DFT results

polar orthorhombic (Pca21) HfO2 with Mg on 6.25% of the cation sites and Ta on 12.5% of the cation sites, stress-free, one quasi-random Hf26Ta4Mg2O64 cell, uniform polarization reversal through the tetragonal structure | PBEsol (remark: the same calculation in r2SCAN+rVV10 missed its lab check; the tetragonal structure is distorted; real films switch at far lower fields) | theoretical intrinsic coercivity from the steepest slope of the polarization-reversal path, forward: 14.6 MV/cm | intrinsic coercive field for backward switching, from the steepest slope of the energy path: 13.5 MV/cm